DFT results

Formula, Symmetry, System, Method, Remark, Result
ZrBa₂GeO₆, "Fm3̄m, #225", constrained to the Ba₂ZrSnO₆ lattice, HSE06, -, calculated bandgap 4.51 eV
SnCo₂Sc, "Fm3̄m, #225", at a pressure of 5 GPa, HSE06, doubtful, wavenumber of the lowest-lying optical phonon at the Brillouin zone centre (negative if imaginary) 161.7 cm⁻¹
TlCaSbBr₂Cl₄, "C2, #5", -, PBEsol, without LO-TO splitting, ω_max(Γ) 237 cm⁻¹
YScPdAg, Amm2, -, PET-OMat-S (machine-learned potential), -, average volume per atom 21.8 Å³/atom
SrCaMgAsBi, "Cmc2₁, #36", -, PBEsol, -, Debye temperature (elastic) 230.5 K
Al₃Ag, "Cmcm, #63", -, rMS-RPBEl, -, average volume per atom 16.7 Å³/atom
RhVNb₂, "P4/mmm, #123", +3% (001) biaxial strain, PET-OMAD-S (machine-learned potential), without LO-TO splitting, ω_max(Γ) 261 cm⁻¹
KSnH, Ama2, -2% biaxial strain in the (001) plane, PET-OMAD-S (machine-learned potential), -, wavenumber of the lowest-lying optical phonon at the Brillouin zone centre (negative if imaginary) 43.89 cm⁻¹
HfIrCu, Cmcm, -, rev-vdW-DF2, -, average volume per atom 16.2 Å³/atom
HgAg₃Ti₄, "I4/mmm, #139", -, PBEsol, without LO-TO splitting, ω_max(Γ) 258 cm⁻¹
Li₄NI, "R3̄m, #166", -, PBEsol, -, wavenumber of the lowest-lying optical phonon at the Brillouin zone centre (negative if imaginary) 107.7 cm⁻¹; mean electronic dielectric constant ε_∞ 5.050; mean long-wavelength refractive index 2.247
TiHf₂C₂, "R3̄m, #166", -, PET-OMAD-S (machine-learned potential), without LO-TO splitting, ω_max(Γ) 626 cm⁻¹